r2SCAN predicts that CaPdAu₅ (I4̄m2) has a field gradient Vzz (Ca) of 0.85 ×10²¹ V/m², a field gradient's asymmetry (Ca) of 0.00, a quadrupole coupling size (Ca) of 0.841 MHz, a highest NQR line (Ca) of 0.180 MHz, a field gradient Vzz (Pd) of -4.21 ×10²¹ V/m² and a field gradient's asymmetry (Pd) of 0.00.

r2SCAN predicts that ZrTi5Ni6 (Cmmm) has a states at the Fermi level of 0.72 per eV per atom.

r2SCAN+rVV10 gives K₂NaGaP₂ (Ibam) a shear modulus of 17.8 GPa, a Young's modulus of 44.2 GPa, a Poisson ratio of 0.24, a density of 2.59 g/cm³, a hydrostatic bulk modulus of 28.4 GPa and a universal anisotropy index of 0.53. In experiments on it, the density is 2.521 g/cm³ (orthorhombic, X-ray density).

r2SCAN+rVV10 predicts that BiInS₃ (Ama2) (remark: elastically unstable) has an elastic constant (C44) of -9.8 GPa, an elastic constant (C55) of 27.3 GPa and an elastic constant (C66) of 17.2 GPa.